{"formula": "hexagonal La2O3", "case": "copper at the lanthanum position (CuLa), net spin 0 μB at charge 0 and 1 μB at charge -1", "xc": "r²SCAN", "remark": "it has rearranged away from the named sites", "total mass-weighted distortion ΔQ (0/-1) [amu^½ Å]": 2.36, "largest atom displacement on changing charge state, 0/-1 [Å]": 0.28}
{"formula": "the aqueous cleavage of the Ga-N bond of GaF2(H2O)-NHGa(OH)2(H2O) (a cluster model of GaN) by water", "case": "3 further explicit waters, in pure water, hydrolysis", "xc": "LC-ωPBE-D3(BJ)/SMD//B3LYP-D4", "remark": "this method missed its lab check; the change with temperature is unreliable; the metal has fewer neighbors than in many solids, so may react far more easily than its film; the metal may hold too few waters; ωB97M-V's barriers on metals are below measured ones; forms with a further bridge, which can be much lower, were left out", "decadic logarithm of the Eyring–Polanyi rate per bond in s⁻¹ at 80 °C in neat water": 3.5, "decadic logarithm of the Eyring–Polanyi rate per bond in s⁻¹ at 160 °C in neat water": 3.5}
{"formula": "(101) surface of α-cristobalite SiO2 with 4.9 Q³ silanols per nm²", "case": "reaction O-H* + Ta(OMe)5 → O-Ta(OMe)4* + MeOH (first ligand exchange), 1.63 nm² cell", "xc": "RPBE//r²SCAN+rVV10", "remark": "r2SCAN+rVV10 missed its lab check on barriers", "activation energy from the adsorbed state [eV]": 0.09, "energy of the activated complex with the isolated reactants taken as zero [eV]": 0.33, "reverse activation energy relative to the adsorbed products [eV]": 0.66, "effective barrier with desorption included (largest climb from any state to a later one along the reaction path) [eV]": 0.33}
{"formula": "thermal ALD of Rh on Rh(111) from RhH(PF3)4, then chd", "case": "doses: 10 Pa for 2 s then 100 Pa for 10 s, with 5 s purges, chd: 1,3-cyclohexadiene", "xc": "a mean-field microkinetic model on r²SCAN+rVV10//rev-vdW-DF2 (worse than guessing on published processes)", "remark": "this model missed its lab check; the slab's lower magnetic state isn't used; unlimited, CVD-like growth from an endless supply of gas, with solid C favoured; the precursor alone deposits more if its residues can form a compound; not yet steady", "net Rh GPC at 200 °C [atoms/nm²]": 3.5}
{"formula": "non-crystalline In–Ga–Zn oxide with [In]:[Ga]:[Zn] = 1:3:6", "case": "Zn atom (bonded to 4 O; 3.81 Å from the defect) at an O vacancy (charge +2; the missing O was bonded to 1 Ga and 3 Zn; nearest metals Zn at 2.3 Å, Zn at 2.5 Å, Zn at 2.6 Å, Ga at 2.8 Å and Zn at 3.2 Å)", "xc": "LAK on r²SCAN geometries", "remark": "such values missed their lab check; a learned potential made the glass; includes a lasting rearrangement of the glass", "⁶⁷Zn quadrupole coupling constant (C_Q) [MHz]": -24.0}
{"formula": "oxygen vacancy (V_O) in amorphous InGaZnO4 quenched at 3 K/ps", "case": "mean over sites", "xc": "r²SCAN + transition-state theory", "remark": "a learned potential made the glass; not checked against measurements", "log10 of the vacancy hop rate (s⁻¹), lowest-barrier hop, charge state +2, 100 °C": 3.4, "log10 of the vacancy hop rate (s⁻¹), lowest-barrier hop, charge state +2, 250 °C": 6.2, "log10 of the vacancy hop rate (s⁻¹), lowest-barrier hop, charge state +2, 400 °C": 7.7}
{"formula": "a single Co adatom on Al(111) with Ag in a quarter of its top layer", "xc": "transition-state theory on RPBE with r²SCAN+rVV10's prefactor", "remark": "not checked against measurements; the adatom is metastable, as it's lower once it enters or rearranges the surface; functionals disagree on its spin; the added element's arrangement is assumed; the prefactor is assumed, and may be tenfold off", "exchange rate per path with a surface atom at 25 °C [s⁻¹]": 520000, "exchange rate per path with a surface atom at 100 °C [s⁻¹]": 1.2e+07, "exchange rate per path with a surface atom at 250 °C [s⁻¹]": 4.4e+08, "exchange rate per path with a surface atom at 400 °C [s⁻¹]": 3.3e+09}
{"formula": "otherwise adsorbate-free Si(001)-(2×1)", "case": "reaction F* + H* → HF(g) (recombinative desorption) at facing atoms of two dimer rows (Ge-F and Ge-H), 2.36 nm² cell", "xc": "rev-vdW-DF2//r²SCAN+rVV10", "remark": "r2SCAN+rVV10 missed its lab check on barriers; a state with two lone dangling bonds may have a lower, spin-polarized form", "ΔE‡ [eV]": 1.36, "reverse activation energy from the adsorbed products [eV]": 0.70}
{"formula": "Si3N4 (amorphous, with F and NH, rearranged)", "case": "one impact of a neutral 25 eV He atom, incident along the normal, on a line that passes 1.77 Å from H 0.7 Å above the top and 1.30 Å from N at the top, slab at 0 K, at the moment of the greatest force on the projectile", "xc": "RPBE on r²SCAN geometries", "remark": "not checked against measurements; one trajectory, not a mean; a learned potential made the glass", "PE vs. resting slab + distant projectile [eV]": 14.24}
{"formula": "reaction Ru(dmpd)2* + O* → Ru(CH3C(CH2)CC(CH2)CH3)(dmpd)* + OH* on Ru(10-11)", "case": "dmpd: 2,4-dimethylpentadienyl", "xc": "harmonic transition-state theory on r²SCAN+rVV10//rev-vdW-DF2", "remark": "the same calculation in rev-vdW-DF2 missed its lab check on barriers; close to its periodic image, so may depend on the cell's size", "common logarithm of the rate constant of the back reaction in s⁻¹ per site, at 300 °C and unit coverages": -23.0}
{"formula": "Ti on Si's site near the interface of pseudomorphic Si0.75Ge0.25 on Si(001)", "case": "2.0 Å into the Si from interface 1, at a site bonded to 4 Si", "xc": "TASK", "remark": "one site in one model; shallow levels aren't counted", "stable charge state at the VBM of Si0.75Ge0.25 [e]": 0.00, "stable defect charge state at EF = EC of Si0.75Ge0.25 [e]": -1}
{"formula": "zinc-blende GaAs", "sg": "F-43m", "case": "Ga on As's site next to S on As's site, charge 0, spin 1/2, about C1 symmetry, nucleus: As with 4 Ga at 2.45 to 2.51 Å, 3.95 Å from the atom with the most spin", "xc": "PBEsol on HSE06 geometries", "remark": "sensitive to the k-mesh", "net spin within the atom's Voronoi cell [electrons]": 0.058}
{"formula": "α-Al2O3", "case": "rhenium at the aluminum position (ReAl), net spin 2 μB at charge +2 and 3 μB at charge +1", "xc": "HSE", "remark": "such barriers missed their lab check, and real ones can be far lower", "classical hole trapping barrier from configuration-coordinate potential energy curves, defect charge +1 before capture [eV]": 0.21, "Marcus barrier height for hole trapping at the defect with charge +1 [eV]": 0.15}
{"formula": "WSi2", "sg": "I4/mmm, #139", "case": "vacancy-mediated migration of cadmium, on Si's site, paired with a vacancy of Si, rich limits set by the pure elements or spontaneous vacancies, ignoring other compounds", "xc": "optB86b-vdW on r²SCAN geometries", "remark": "the same calculation in r2SCAN missed its lab check; may not be converged with the cell's size; diffusion in real samples may be far faster", "diffusion activation energy at the equilibrium vacancy concentration under W-rich conditions [eV]": 2.26, "diffusion activation energy at the equilibrium vacancy concentration under Si-rich conditions [eV]": 2.73}
{"formula": "alpha-SnO", "sg": "P4/nmm, #129", "case": "complex formed by interstitial hydrogen and a tin vacancy defect (H_i–v_Sn), charge -1, C1 but nearly Cs symmetry, local vibrational mode: the highest of 3, mainly a stretch of O-H", "xc": "r²SCAN", "anharmonic fundamental frequency in the independent-mode approximation [cm-1]": 3488, "anharmonic first-overtone frequency [cm-1]": 6810, "anharmonically corrected fundamental band position after H-to-D exchange [cm-1]": 2570, "anharmonicity-corrected H/D isotopic wavenumber ratio": 1.357, "relative anharmonic correction to the harmonic frequency [%]": -4.4}
{"formula": "*BHF → *BF + *H over Ir(100)", "xc": "r²SCAN+rVV10//rev-vdW-DF2", "remark": "not checked against measurements", "energy of reaction with all species adsorbed separately [eV]": -1.91}